Formula & Space group & Theory & Remark & Formation energy referenced to the Fd$\bar{3}$m phases of ZnAl$_2$O$_4$ and MgAl$_2$O$_4$ [meV atom⁻¹] \\
\hline
MgZnAl4O8 & F-43m & HSE06+D3(BJ) & doubtful: it includes the strain energy of another functional's geometry & -1.222 \\